Ti3Mo5 (Pbam); r2SCAN meta-GGA; ΔE<sub>f</sub> -0.03 eV/atom
InAuS (R-3m); SG4 (remark: doubtful: it includes the strain energy of another functional's geometry); ΔE<sub>f</sub> 0.06 eV/atom